First-principles data

When a substitutional Ca impurity in cubic Ag (Fm-3m) is calculated with r²SCAN, the Bader charge of Ca is 1.35 e, the magnetic moment of Ca is 0 μB, the relaxation volume is 10.1 Å³ and the shortest Ca-Ag distance is 2.98 Å.
We ran r2SCAN+rVV10 on perovskite SrTiO3 with 4 Ca for Sr and 4 Zr for Ti in 8 formula units (one quasi-random cell, stress-free, space group P1, pseudocubic axes a ≤ b ≤ c) (remark: not checked against measurements; the perovskite cell's tilts and polarity may come from its cation order) and found that its mean bond angle at the anions that join octahedra is 155.1 degrees and its largest deviation of a cell angle from 90° is 0.6 degrees.
When a W atom (bonded to 6 C) of intact adsorbed W(CO)6 on F-terminated m-HfO₂(-111) (18.3 F nm⁻²) (areal coverage of 0.76 per square nanometer) is calculated with PBEsol ΔSCF on r2SCAN+rVV10 geometries (remark: its lab check passed, but had no case like this; the surface is metastable, as it has a lower form; its calibration, in a metal, may not carry over; a bond of the surface opens; less sure for a transition metal in a compound), the core-level W 4f7/2 binding energy (from the vacuum level of the adsorbate-free surface, calibrated to one measured line) is 37.90 eV.
When Ce on Ga's site in β-Ga2O3 (C2/m) (octahedral Ga site, charge +1) is calculated with PBEsol, the distance from Ce to O (the 3 nearest O) is 2.15 Å, the stretching force constant between Ce and O (the 3 nearest O) is 9.3 eV/Å², the distance from Ce to O (the 4th nearest O) is 2.27 Å, the stretching force constant between Ce and O (the 4th nearest O) is 5.7 eV/Å², the distance from Ce to O (the 5th to 6th nearest O) is 2.30 Å and the stretching force constant between Ce and O (the 5th to 6th nearest O) is 4.6 eV/Å².
We ran r²SCAN on a Zn atom (bonded to 5 O; to 4 O without the defect; 3.43 Å from the defect) at an O vacancy with one H 4.0 Å away (charge -1; as H on metal; the missing O was bonded to 2 Ga and 2 Zn; the metals nearest to the vacant site are Ga at 1.3 Å, Zn at 1.8 Å, Zn at 2.0 Å, Zn at 3.1 Å and Ga at 3.6 Å) in In-Ga-Zn oxide (amorphous, 1:3:6 metal atomic ratio) (remark: such values missed their lab check; a learned potential made the glass; metals trap two of the electrons, and in HSE06 such forms are almost never as stable as charge +1; includes a lasting rearrangement of the glass) and found that its quadrupole coupling C_Q of ⁶⁷Zn is 17.6 MHz and its field-gradient asymmetry η is 0.31.
When Pca2₁ ZrO₂ with Y on 6.25% and W on 3.12% of the cation sites (zero stress, single Zr₂₉Y₂WO₆₄ SQS, homogeneous polarization switching via the tetragonal phase) is calculated with LDA (remark: not checked against measurements), the switching barrier is 36.7 meV per formula unit, the energy of the reversed state relative to the start, with the dopants left in place is -5.3 meV per formula unit and the spontaneous polarization (half the charge switched along c) is 55.4 μC/cm².
We ran HSE06-D3(BJ)//r2SCAN+rVV10 on the etch step (*Ge)2(*GeH)Ge• + HCl(g) → (*Ge)2(*GeH)GeCl + H(g) (the dangling bond taking Cl from HCl) on Ge(100)-2×1 with the dangling bond of every dimer atom saturated by one H (A_cell = 1.28 nm²) (remark: its k-points omit Γ, so the gap may be too wide) and found that its lowest unoccupied level of the slab (after the step, with any gaseous product gone, relative to vacuum) is -3.67 eV.
When low-density amorphous InGaZnO₄ (mass density 5.53 g/cm³) containing an H_i defect (S8 (168-atom structural model)) is calculated with r2SCAN + transition-state theory (remark: a learned potential made the glass; the activation energy is too high, to judge by measurements), the log10 of the defect's diffusivity in cm²/s (at 100 °C, Fermi level at the conduction band minimum, with trapping at charge -1) is -17.8, the log10 of the defect's diffusivity in cm²/s (at 200 °C, Fermi level at the conduction band minimum, with trapping at charge -1) is -14.3, the log10 of the defect's diffusivity in cm²/s (at 300 °C, Fermi level at the conduction band minimum, with trapping at charge -1) is -12.0 and the log10 of the defect's diffusivity in cm²/s (at 400 °C, Fermi level at the conduction band minimum, with trapping at charge -1) is -10.4.
When interstitial Ag at the perfect screw dislocation in ZnS (F-43m) (Burgers vector 1/2⟨110⟩, line along ⟨110⟩, core structure: shuffle set, in the middle of a six-membered ring, one defect per 15.2 Å of line) is calculated with r²SCAN, the distance from Ag to its nearest atom (at the core, charge +1) is 2.34 Å, the Löwdin charge of Ag (at the core, charge +1) is 0.41 e, the distance of its best site from the core's centre (charge +1) is 2.0 Å and the excess Voronoi volume of its best site in the clean core (charge +1) is 0.6 %.
When a gain peak (mostly the O-H stretch of hydrogen-bonded OH bonded to Si; the higher in wavenumber of 2 such) in the infrared difference spectrum (after less before, reacting groups only, field normal to the surface, 20 cm-1 line width) of the step O-H* + Hf(OiPr)4 → O-Hf(OiPr)3* + iPrOH on α-cristobalite SiO₂(101) with a single-silanol density of 4.9 nm⁻² (1.6 nm² per periodic cell) is calculated with r2SCAN+rVV10 (remark: not checked against measurements; the product may have lower forms), the infrared intensity gained (per cell, as that of one line of the same height) is 200 km/mol.
When B_i at the 90° C-core Shockley partial in cubic CSi (F-43m) (Burgers vector 1/6⟨112⟩, line along ⟨110⟩, glide plane (111), core structure: glide set, with the double-period reconstruction, one defect per 12.3 Å of line) is calculated with r²SCAN (remark: not checked against measurements), the transition level above the bulk valence band (+1/-1, at the core) is 1.18 eV, the transition level above the bulk valence band (+3/+2, in the bulk) is 0.91 eV and the transition level above the bulk valence band (+2/+1, in the bulk) is 1.19 eV.
When a vanadium substitutional on B in cubic BN is calculated with DD-RSH-CAM (remark: this method missed its lab check), the highest stable charge is 2 e and the lowest stable charge is -1 e.